tetragonal HfZrNi2Pd2In2 (#115) was studied in DFT (r2SCAN), where its reflectance (450 nm) equals 42 %, its reflectance (550 nm) equals 41 %, its reflectance (633 nm) equals 48 % and its reflectance (650 nm) equals 47 %.